r2SCAN gives orthorhombic Ni$_4$PdLa (Cmmm, orthorhombic) a lattice constant a of 4.874 Å, a lattice constant b of 9.157 Å and a lattice constant c of 4.002 Å.
r2SCAN gives Mn replacing Hf (MnHf) in monoclinic Nb$_3$Ta$_3$Hf$_2$C$_8$ (C2/m, monoclinic) (1 in 4) a lattice constant a of 11.00 Å, a lattice constant b of 6.347 Å, a lattice constant c of 6.375 Å, a mean distance from the doped site to its 6 nearest neighbours of 2.236 Å and a change in volume per atom of -0.996 %.
r2SCAN predicts that trigonal TiW$_2$SiC$_4$ (P3m1, trigonal) has a lattice constant a of 3.203 Å and a lattice constant c of 11.01 Å.
r2SCAN predicts that Cu replacing Cd (CuCd) (site 3 of 4) in trigonal ZnHgCd$_4$Se$_6$ (P3m1, trigonal) (1 in 16) has a lattice constant a of 4.253 Å, a lattice constant c of 21.08 Å, a mean distance from the doped site to its 4 nearest neighbours of 2.427 Å and a change in volume per atom of -1.549 %.
r2SCAN predicts that Cu replacing Cd (CuCd) (site 3 of 6) in triclinic ZnCd$_6$STe$_6$ (P1, triclinic) (1 in 12) has a lattice constant a of 4.438 Å, a lattice constant b of 7.766 Å, a lattice constant c of 13.57 Å, a mean distance from the doped site to its 4 nearest neighbours of 2.584 Å and a change in volume per atom of -2.458 %.
r2SCAN gives Sb replacing Se (SbSe) in rhombohedral Al$_4$CdP$_4$Se (R3m, rhombohedral) (1 in 4) a lattice constant a of 3.920 Å, a lattice constant c of 49.68 Å, a mean distance from the doped site to its 4 nearest neighbours of 2.693 Å and a change in volume per atom of 0.879 %.
r2SCAN predicts that Ge replacing Ni (GeNi) in cubic BiNiBa$_2$O$_6$ (Fm-3m, cubic) (1 in 4) has a lattice constant a of 8.189 Å, a mean distance from the doped site to its 6 nearest neighbours of 1.915 Å and a change in volume per atom of 0.832 %.
r2SCAN+D3(BJ) predicts that Ti replacing Bi (TiBi) (site 2 of 2) in trigonal Bi$_4$CuTe$_7$ (P-3m1, trigonal) (1 in 12) has a lattice constant a of 4.281 Å, a lattice constant c of 23.70 Å, a mean distance from the doped site to its 6 nearest neighbours of 2.831 Å and a change in volume per atom of -2.292 %.
r2SCAN predicts that tetragonal AlInAg$_6$ (P4/mmm, tetragonal) has a lattice constant a of 4.133 Å and a lattice constant c of 8.198 Å.
r2SCAN predicts that H substituting for O in ZrPbO4 (C2/c) (1 in 16) has a lattice constant a of 7.628 Å, a lattice constant b of 10.64 Å, a lattice constant c of 5.278 Å, a mean distance from the doped site to its 9 nearest neighbours of 2.502 Å and a change in volume per atom of 0.748 %.
r2SCAN gives Br replacing Te (BrTe) (site 1 of 2) in monoclinic CdCu$_2$GeSTe$_3$ (Cm, monoclinic) (1 in 12) a lattice constant a of 8.550 Å, a lattice constant b of 8.508 Å, a lattice constant c of 7.098 Å, a mean distance from the doped site to its 4 nearest neighbours of 2.821 Å and a change in volume per atom of 0.671 %.
r2SCAN gives Co4PdNi3 (C2/m) a lattice constant a of 16.41 Å, a lattice constant b of 2.522 Å and a lattice constant c of 4.374 Å.
r2SCAN predicts that tetragonal Zn$_2$AuMg$_5$ (I4/mcm, tetragonal) (remark: doubtful: the k-mesh, or the interpolation on it, may be too coarse) has a lattice constant a of 6.988 Å and a lattice constant c of 12.45 Å.
PBEsol predicts that triclinic Te$_6$Se$_{17}$IO$_6$ (P1, triclinic) has a lattice constant a of 7.657 Å, a lattice constant b of 10.19 Å and a lattice constant c of 10.34 Å.
HSE06 gives orthorhombic Ga$_2$AsSb (Pmn2$_1$, orthorhombic) a lattice constant a of 4.182 Å, a lattice constant b of 16.72 Å, a lattice constant c of 5.905 Å, a density of 5.406 g/cm³, a mean distance to the nearest neighbour of 2.511 Å and a shortest distance between two atoms of 2.461 Å.
HSE06 gives Cr replacing Mg (CrMg) in wurtzite magnesium selenide (P6$_3$mc, hexagonal) (1 in 24) a lattice constant a of 4.237 Å, a lattice constant c of 6.779 Å, a mean distance from the doped site to its 4 nearest neighbours of 2.566 Å and a change in volume per atom of -0.112 %.